DFT results

Ga3AlN3Sb [Cm], -2.4% biaxial strain in the (001) plane / DFT-PBEsol / lowest optical phonon at the zone centre (negative if imaginary) 109.5 cm⁻¹
ScZrGe4 [F-43m] / DFT-PBEsol / lowest optical phonon at the zone centre (negative if imaginary) -66.47 cm⁻¹
RbK2H2F [I4/mmm], +1.5% biaxial strain in the (001) plane, other dimensions held / DFT-r2SCAN / lowest optical phonon at the zone centre (negative if imaginary) 59.62 cm⁻¹ / mean electronic relative permittivity 2.373 / long-wavelength refractive index (mean over directions) 1.540 / birefringence (extraordinary less ordinary index) 0.002
Cs2TlCl3 [Immm] / DFT-HSE06 / lowest optical phonon at the zone centre (negative if imaginary) -47.29 cm⁻¹
KTlH2F4 [I422] / DFT-PBEsol / lowest optical phonon at the zone centre (negative if imaginary) 65.39 cm⁻¹
c-Zr3N4 [I-43d], -0.5% biaxial strain in the (110) plane / PET-OMat-S (machine-learned potential) / lowest optical phonon at the zone centre (negative if imaginary) 120.9 cm⁻¹
Ti2BN [Cmcm], +1.5% shear strain between [100] and [010] / DFT-PBEsol / lowest optical phonon at the zone centre (negative if imaginary) 176.8 cm⁻¹
SrPt3Al2 [P6/mmm] / DFT-PBEsol / lowest optical phonon at the zone centre (negative if imaginary) 46.42 cm⁻¹
CuGaSn2O6 [R3] / MACE-MPA-0 (machine-learned potential) / lowest optical phonon at the zone centre (negative if imaginary) 59.31 cm⁻¹
RuTe5 [Cmmm], at 1.5 GPa / rVV10 / lowest optical phonon at the zone centre (negative if imaginary) -49.50 cm⁻¹
TaPd [P4/nmm], +0.8% uniaxial strain along [100] / EAM (force field) / lowest optical phonon at the zone centre (negative if imaginary) 113.7 cm⁻¹
Al2GeS [I-42d], -1.5% biaxial strain in the (110) plane, other dimensions held / DFT-r2SCAN / lowest optical phonon at the zone centre (negative if imaginary) 99.62 cm⁻¹
Sr2CuSn3 [Cm] / DFT-PBEsol / lowest optical phonon at the zone centre (negative if imaginary) 53.64 cm⁻¹ / electron-phonon coupling constant λ 0.748 / electrons' mean free path at 300 K 2.943 nm
SrMgZnAl [F-43m], at 1.5 GPa / MACE-MPA-0 (machine-learned potential) / lowest optical phonon at the zone centre (negative if imaginary) 102.8 cm⁻¹
LiLa2AuO2Se2 [P-4m2] / DFT-PBEsol / lowest optical phonon at the zone centre (negative if imaginary) 34.91 cm⁻¹
Nb [Fddd] / EAM (force field) / lowest optical phonon at the zone centre (negative if imaginary) 108.6 cm⁻¹